Calculated properties

crystal & symmetry & case & theory & remark & result \\
\hline
PdMg$_{3}$ & #185 & Pd$_\text{Mg}^{0}$ (site 4 of 4), 24-atom simulation cell, Pd-rich chemical potentials & hybrid DFT (HSE06) & doubtful: it includes the strain energy of another functional's geometry & E$_{form}$ -1.53 eV \\
AgMgCa$_{4}$ & #123 & Ag$_\text{i}^{0}$, vs. pure elements, 24 atoms/cell & rMS-RPBEl & doubtful: it includes the strain energy of another functional's geometry & E$_{form}$ 0.28 eV \\
Al$_{6}$Pt$_{3}$Pd$_{5}$La$_{2}$ & #6 & - & DFT (r2SCAN) & - & mean Pt–neighbor distance (4 nearest neighbors) 2.620 Å; mean Pd–neighbor distance (4 nearest neighbors) 2.559 Å \\
AlFe$_{3}$ & #225 & Pt$_\text{Al}$, substitution level 1/8 & DFT (LDA) & - & D(E) averaged from about 0.4 eV below to about 0.4 eV above E$_{F}$ 1.139 states/eV per atom; spin polarization near E$_{F}$ -11.02 %; net spin magnetization integrated over the cell 46.44 μ_B; largest atomic spin magnetic moment 2.288 μ_B \\
CuNi$_{4}$ & #87 & (110) slab, d$_{slab}$ = 3.9 Å & DFT (r2SCAN) & - & D(E) averaged from about 0.2 eV below to about 0.2 eV above E$_{F}$ 1.095 states/eV per atom; spin polarization near E$_{F}$ -71.71 %; largest atomic spin magnetic moment 0.904 μ_B \\
palmierite-type Nb$_{2}$Ba$_{3}$O$_{8}$ & - & Na$_\text{Nb}$, substitution level 1/4 & RS-DDH & - & theoretical largest eigenvalue gap in the neighborhood of the Fermi level 1.541 eV; theoretical occupied-unoccupied gap 0.000 eV; net spin magnetization integrated over the cell 4 μ_B; largest atomic spin magnetic moment 0.987 μ_B \\
Cu$_{4}$RhSc & #216 & Sc$_\text{Cu}^{0}$, 24-atom simulation cell & DFT (PBEsol) & - & D(E) averaged from about 0.4 eV below to about 0.4 eV above E$_{F}$ 0.569 states/eV per atom \\
ordered Cd$_{0.5}$Zn$_{0.5}$S & #25 & As$_\text{S}$ (next to 4 Cd), substitution level 1/12 & DFT (PBEsol) & - & substitution energy E$_{sub}$ 2.30 eV \\
U$_{2}$N$_{2}$ICl & #99 & - & DFT (PBEsol) & - & magnetic moment 0.67 μB/atom \\
Cs$_{3}$GeF$_{7}$ & #127 & Vac$_\text{Cs}^{0}$ (6-fold site), 44-atom simulation cell & r2SCAN+D3(BJ) & - & net spin magnetization integrated over the cell 1 μ_B; largest atomic spin magnetic moment 0.314 μ_B \\
PbCa$_{3}$Ge$_{2}$O$_{8}$ & #5 & - & SevenNet-0 (machine-learned potential) & - & K$_{0}$ 86 GPa \\
ZnRh$_{5}$W$_{4}$ & #123 & (101) slab, d$_{slab}$ = 10.9 Å & hybrid DFT (HSE06) & - & D(E) averaged from about 0.2 eV below to about 0.2 eV above E$_{F}$ 0.536 states/eV per atom \\